compound, symmetry, theory, result, experimental value
rhombohedral CdAlSbTe, "R3m, #160", r²SCAN+rVV10, crystallographic density Dx 4.96 g/cm3; energy relative to the most stable decomposition products 201 meV atom⁻¹; atomization energy per atom 2.77 eV atom⁻¹; DOS at EF 0.14 per eV per atom, -
orthorhombic Zr4Ni3Ir, "Pmm2, #25", LDA, crystallographic density Dx 9.35 g/cm3; energy relative to the most stable decomposition products 11 meV atom⁻¹; DOS at EF 0.67 per eV per atom, -
triclinic Pd13Al2, "P-1, #2", PBEsol, crystallographic density Dx 11.06 g/cm3; energy relative to the most stable decomposition products 13 meV atom⁻¹; DOS at EF 1.15 per eV per atom, -
LuTiSb, I4/mmm, r²SCAN, crystallographic density Dx 8.43 g/cm3; energy relative to the most stable decomposition products 16 meV atom⁻¹; atomization energy per atom 4.64 eV atom⁻¹; DOS at EF 0.57 per eV per atom, -
monoclinic W18O49, "P2/m, #10", r²SCAN+U, crystallographic density Dx 7.66 g/cm3; energy relative to the most stable decomposition products 8 meV atom⁻¹; DOS at EF 0.09 per eV per atom, "density 7.78 g/cm³ (monoclinic, X-ray density)"
orthorhombic CuHg2InS4, "Pmn21, #31", r²SCAN, crystallographic density Dx 6.26 g/cm3; energy relative to the most stable decomposition products 16 meV atom⁻¹; atomization energy per atom 2.79 eV atom⁻¹, -
LiVSi2O6 clinopyroxene, "C2/c, #15", r²SCAN+U, crystallographic density Dx 3.36 g/cm3; energy relative to the most stable decomposition products -14 meV atom⁻¹, -
rhombohedral TlPrS2, "R-3m, #166", r²SCAN+rVV10, crystallographic density Dx 6.05 g/cm3; energy relative to the most stable decomposition products -5 meV atom⁻¹, -
tetragonal MoCd8Zn7Si16P32, "I-4, #82", r²SCAN, crystallographic density Dx 3.73 g/cm3, -
orthorhombic IrS2, "Pnma, #62", r²SCAN, crystallographic density Dx 8.43 g/cm3; energy relative to the most stable decomposition products -51 meV atom⁻¹; atomization energy per atom 4.84 eV atom⁻¹, "density 8.43 g/cm³ (298 K), cohesive energy 4.77 eV per atom"
cubic perovskite BaNbO3, "Pm-3m, #221", r²SCAN, crystallographic density Dx 6.70 g/cm3; atomization energy per atom 6.51 eV atom⁻¹; DOS at EF 0.249 per eV per atom, -
CuHgInTe3, Cm, r²SCAN+rVV10, crystallographic density Dx 6.72 g/cm3; energy relative to the most stable decomposition products 4 meV atom⁻¹; atomization energy per atom 2.78 eV atom⁻¹; DOS at EF 0.00 per eV per atom, -
hexagonal La2Ni3Ge, "P-6m2, #187", r²SCAN, crystallographic density Dx 7.24 g/cm3; energy relative to the most stable decomposition products 30 meV atom⁻¹; atomization energy per atom 4.77 eV atom⁻¹; DOS at EF 0.50 per eV per atom, -
GaSiTe, R-3m, r²SCAN+D4, crystallographic density Dx 4.67 g/cm3; energy relative to the most stable decomposition products 26 meV atom⁻¹, -
beta-Co, -, r²SCAN+rVV10, crystallographic density Dx 9.12 g/cm3; energy relative to the most stable decomposition products 5 meV atom⁻¹; atomization energy per atom 4.99 eV atom⁻¹; DOS at EF 0.62 per eV per atom, "density 8.8 g/cm³ (fcc, 298 K), cohesive energy 440 kJ/mol (fcc, heat of atomization at 298 K)"
zinc blende CoO, -, r²SCAN, crystallographic density Dx 5.44 g/cm3, CoO (Fm-3m): density 6.47 g/cm³ (slightly cobalt-deficient Co1-xO)
orthorhombic ScAl, "Cmcm, #63", r²SCAN, crystallographic density Dx 2.97 g/cm3; energy relative to the most stable decomposition products 39 meV atom⁻¹; atomization energy per atom 4.25 eV atom⁻¹; DOS at EF 0.64 per eV per atom, -
CsSc(SeO3)2, P63, r²SCAN+rVV10, crystallographic density Dx 4.24 g/cm3; energy relative to the most stable decomposition products 11 meV atom⁻¹; atomization energy per atom 4.68 eV atom⁻¹, -
tetragonal BaPdSb2, "P4/nmm, #129", r²SCAN+rVV10, crystallographic density Dx 6.85 g/cm3; energy relative to the most stable decomposition products 108 meV atom⁻¹; atomization energy per atom 3.85 eV atom⁻¹; DOS at EF 0.58 per eV per atom, -
monoclinic MgPt2Si2, "C2/m, #12", r²SCAN, crystallographic density Dx 9.49 g/cm3; energy relative to the most stable decomposition products 43 meV atom⁻¹; atomization energy per atom 5.21 eV atom⁻¹; DOS at EF 0.26 per eV per atom, -
triclinic Ag12Zn11In12HfSe36, "P1, #1", r²SCAN+rVV10, crystallographic density Dx 5.71 g/cm3; energy relative to the most stable decomposition products 64 meV atom⁻¹; atomization energy per atom 3.25 eV atom⁻¹, -
tetragonal Tl2CdGeSe4, "I-42m, #121", r²SCAN+rVV10, crystallographic density Dx 7.01 g/cm3; energy relative to the most stable decomposition products -21 meV atom⁻¹; atomization energy per atom 3.14 eV atom⁻¹, "density 6.995 g/cm³ (tetragonal, calculated from X-ray lattice parameters)"
hexagonal GdCuGe, "P63/mmc, #194", r²SCAN, crystallographic density Dx 8.29 g/cm3; energy relative to the most stable decomposition products -64 meV atom⁻¹; atomization energy per atom 4.65 eV atom⁻¹; DOS at EF 0.29 per eV per atom, -
tetragonal SrMoO4, -, r²SCAN+rVV10, crystallographic density Dx 4.76 g/cm3; energy relative to the most stable decomposition products -245 meV atom⁻¹; atomization energy per atom 6.01 eV atom⁻¹, density 4.662 g/cm³ (298 K)